First-principles data

According to SCAN, Ge2 Mn1 Na2 Se6 (space group #140) has a spin moment of Mn of 4.30 μB.